Task: estimate the DFT-HSE06 result for Ni5Al3 (P3m1, #156) (spins ferromagnetic) (remark: doubtful: it includes the strain energy of another functional's geometry).
Answer: formation energy per atom -0.2 eV per atom

Task: estimate the LAK result for R-Nb2O5 (+2% biaxial strain in the (010) plane, other dimensions held).
Answer: harmonic average of the effective mass of holes over crystal directions 2.018 m₀